interstitial F in amorphous InGaZnO4 of low density (4.75 g/cm³), charge -1, as a fluoride ion, with F bonded to Ga at 2.05 Å, In at 2.24 Å, In at 2.31 Å by r2SCAN (remark: a learned potential made the glass) → highest local vibrational mode frequency of the defect (harmonic, frozen host) 386 cm⁻¹, AIM charge q(F) of that atom -0.81 e
O interstitial in amorphous In-Ga-O (In:Ga = 1:2), charge -2, as an oxide ion, with O bonded to Ga at 1.84 Å, Ga at 1.94 Å, In at 2.15 Å by r2SCAN (remark: a learned potential made the glass) → highest local vibrational mode frequency of the defect (harmonic, frozen host) 596 cm⁻¹, AIM charge q(O) of that atom -1.31 e
chlorine interstitial (Cl_i) in a-In-Ga-Zn-O with In:Ga:Zn = 2:1:1, charge -1, as a chloride ion, with Cl bonded to Ga at 2.56 Å, In at 2.62 Å, In at 2.66 Å by r2SCAN (remark: a learned potential made the glass) → highest local vibrational mode frequency of the defect (harmonic, frozen host) 249 cm⁻¹, AIM charge q(Cl) of that atom -0.68 e
Cl_O defect in a-Ga-Zn-O (Ga/Zn = 2/1), charge +1, as a chloride ion, with Cl bonded to Ga at 2.31 Å, Zn at 2.54 Å, Ga at 2.69 Å by r2SCAN (remark: a learned potential made the glass) → highest local vibrational mode frequency of the defect (harmonic, frozen host) 284 cm⁻¹, AIM charge q(Cl) of that atom -0.66 e
O-site N dopant in amorphous InGaZnO (In/Ga/Zn = 3/1/1), charge -1, as a nitride ion, with N bonded to In at 2.07 Å, In at 2.17 Å, In at 2.17 Å, In at 2.23 Å by r2SCAN (remark: a learned potential made the glass) → highest local vibrational mode frequency of the defect (harmonic, frozen host) 683 cm⁻¹, AIM charge q(N) of that atom -1.51 e
N on O's site in amorphous In-Ga-Zn oxide (In:Ga:Zn = 2:1:3), charge -1, as a nitride ion, with N bonded to Zn at 2.01 Å, In at 2.07 Å, In at 2.11 Å, In at 2.19 Å by r2SCAN (remark: a learned potential made the glass) → highest local vibrational mode frequency of the defect (harmonic, frozen host) 710 cm⁻¹, AIM charge q(N) of that atom -1.50 e
F on O's site in amorphous In-Ga-Zn oxide (In:Ga:Zn = 1:2:1), charge +1, as a fluoride ion, with F bonded to Ga at 1.86 Å, Zn at 1.98 Å by r2SCAN (remark: a learned potential made the glass) → highest local vibrational mode frequency of the defect (harmonic, frozen host) 493 cm⁻¹, AIM charge q(F) of that atom -0.78 e
one extra H2O molecule (intact or dissociated into two OH groups) in amorphous In-Ga-Zn-O (In:Ga:Zn = 1:3:6), charge 0, as two hydroxyls, with O bonded to Ga at 1.93 Å, Zn at 2.18 Å, In at 2.28 Å, and O bonded to Zn at 2.00 Å, Zn at 2.08 Å, Ga at 2.12 Å by r2SCAN (remark: a learned potential made the glass) → highest local vibrational mode frequency of the defect (harmonic, frozen host) 3711 cm⁻¹, average Bader effective charge of the O in question -1.29 e
O-site F dopant in amorphous InGaZnO (In/Ga/Zn = 1/1/4), charge: +1, species: fluoride, F neighbors: Zn 1.98 Å, In 2.19 Å by r2SCAN (remark: a learned potential made the glass) → highest local vibrational mode frequency of the defect (harmonic, frozen host) 394 cm⁻¹, AIM charge q(F) of that atom -0.80 e
N_O defect in a-In-Ga-O (In/Ga = 1/1), charge -1, as a nitride ion, with N bonded to Ga at 1.87 Å, Ga at 2.01 Å, In at 2.06 Å, In at 2.28 Å by r2SCAN (remark: a learned potential made the glass) → highest local vibrational mode frequency of the defect (harmonic, frozen host) 750 cm⁻¹, AIM charge q(N) of that atom -1.57 e
O-site F dopant in amorphous InGaZnO (In/Ga/Zn = 3/1/2), charge -1, as a fluoride ion, with two electrons trapped near it, with F bonded to Zn at 2.03 Å, Ga at 2.29 Å, In at 2.29 Å, In at 2.33 Å by r2SCAN (remark: a learned potential made the glass; in a larger cell the conduction band may take its electrons) → highest local vibrational mode frequency of the defect (harmonic, frozen host) 338 cm⁻¹, AIM charge q(F) of that atom -0.81 e
F_O defect in a-In-Ga-O (In/Ga = 3/1), charge +1, as a fluoride ion, with F bonded to In at 2.13 Å, In at 2.14 Å, Ga at 2.18 Å, In at 2.50 Å by r2SCAN (remark: a learned potential made the glass) → highest local vibrational mode frequency of the defect (harmonic, frozen host) 420 cm⁻¹, AIM charge q(F) of that atom -0.80 e
interstitial F in amorphous In-Ga-Zn oxide (In:Ga:Zn = 1:3:2), charge -1, as a fluoride ion, with F bonded to Ga at 2.01 Å, Zn at 2.10 Å by r2SCAN (remark: a learned potential made the glass) → highest local vibrational mode frequency of the defect (harmonic, frozen host) 364 cm⁻¹, AIM charge q(F) of that atom -0.81 e
N_O defect in a-In-Ga-O (In/Ga = 1/5), charge -1, as a nitride ion, with N bonded to Ga at 1.90 Å, Ga at 1.97 Å, Ga at 1.99 Å, In at 2.19 Å by r2SCAN (remark: a learned potential made the glass) → highest local vibrational mode frequency of the defect (harmonic, frozen host) 708 cm⁻¹, AIM charge q(N) of that atom -1.60 e
O-site N dopant in amorphous InGaZnO (In/Ga/Zn = 5/1/3), charge -1, as a nitride ion, with N bonded to Zn at 1.87 Å, Zn at 1.93 Å, In at 2.11 Å, In at 2.15 Å by r2SCAN (remark: a learned potential made the glass) → highest local vibrational mode frequency of the defect (harmonic, frozen host) 711 cm⁻¹, AIM charge q(N) of that atom -1.51 e
Cl on O's site in amorphous In-Ga-Zn oxide (In:Ga:Zn = 5:1:6), charge -1, as a chloride ion, with two electrons trapped near it, with Cl bonded to Zn at 2.34 Å, In at 2.51 Å, In at 2.86 Å by r2SCAN (remark: a learned potential made the glass; the ion has left its site, so it's more like an interstitial near a neutral vacancy) → highest local vibrational mode frequency of the defect (harmonic, frozen host) 280 cm⁻¹, AIM charge q(Cl) of that atom -0.65 e